According to r²SCAN, antiperovskite BPbSc3 has a bulk modulus of 84 GPa. At the r²SCAN level, orthorhombic Mg2N4SiSn (Pmn2_1) shows a formation energy of -0.9 eV per atom. At the HSE level, calcium ferrite (CaFe2O4) shows a share of the positive part of the expansion at 300 K that modes with a negative Grüneisen parameter cancel, by HSE06 of 0.00 % and a mean linear thermal expansion at 300 K in the full quasi-harmonic approximation by HSE06 of 11.4 10⁻⁶/K. According to r²SCAN, rhombohedral BSe3Y4 (R-3m) has a mean ε2 of the transitions between bands from 800 to 2500 nm of 21.2, a mean absorption of a small sphere in water from 700 to 1350 nm of 13.2 μm² per μm³ and a mean absorption of a small sphere in water from 400 to 700 nm of 26.8 μm² per μm³. According to r²SCAN, NiTi4S8 (C2/m) has a formation energy of -1.4 eV per atom. At the r²SCAN level, hexagonal BGe3Nb5 (P6_3/mcm) shows a shear modulus of 120 GPa and a Young's modulus of 299 GPa. At the r2SCAN, from the optical spectrum level, tetragonal Ga2OSc4 (I4/mmm) shows a plasma energy of the free electrons of 1.56 eV. At the Boltzmann equation in r2SCAN level, chernovite (yttrium orthoarsenate) shows a share of the lattice thermal conductivity that is tunnelling between modes at 300 K by the Boltzmann equation in r2SCAN of 3.33 %, a ratio of the best direction's lattice thermal conductivity to the worst's at 300 K by the Boltzmann equation in r2SCAN of 1.62, a lattice thermal conductivity in its worst direction at 300 K by the Boltzmann equation in r2SCAN of 11.10 W/(m K), a mean width of the phonons, as a share of their frequency, at 300 K by the Boltzmann equation in r2SCAN of 1.23 %, a mean lattice thermal conductivity at 300 K by the Boltzmann equation in r2SCAN of 13.39 W/(m K) and a mean lattice thermal conductivity in r2SCAN at 300 K in grains of 20 nm of 5.43 W/(m K). At the r²SCAN level, hexagonal Fe6Ge2Si (P-62m) shows a volume of 12 Å³ per atom. At the G0W0 from r2SCAN level, orthorhombic Ag3SbSe4 (Pmn2_1) shows a complexity factor of the electrons by G0W0 of 0.9, an electron mass by G0W0, in the lightest direction of 0.16 mₑ, an electron mass by G0W0, in the heaviest direction of 0.17 mₑ, an assured complexity factor of the electrons by G0W0 of 0.9 and an assured density-of-states mass of the electrons by G0W0 of 0.15 mₑ. At the r2SCANh level, monoclinic Cl2CsKO8 (P2_1/m) shows a volume of 17 Å³ per atom. At the r2SCANh level, orthorhombic dirubidium tungstate (Rb2WO4) (Pnma) shows an electronic permittivity of 2.48, a lowest optical vibration at Γ of -46 cm⁻¹ and a highest vibration at Γ, with the longitudinal shift of 963 cm⁻¹. As measured, B2O3 (P3121) has a band gap of 9.0 eV (α, hexagonal). At the HSE level, alpha-B2O3 (P3121) shows a theoretical band gap of 8.5 eV. According to r²SCAN, YRhIn5 (P4/mmm) has a shear modulus of 40 GPa and a Young's modulus of 102 GPa. According to HSE, tetragonal AlGaMgS4 (I-4) has a theoretical band gap of 4.3 eV. According to r²SCAN, the orthorhombic Au3CsGa2 (101) surface (Pnma) has a surface energy of 0.5 J/m².